Computed values

Q: What does DFT (r2SCAN) give for tetragonal YPt5P (P4/mmm, no. 123)?
A: The cell volume per atom is 16.4 Å³ per atom.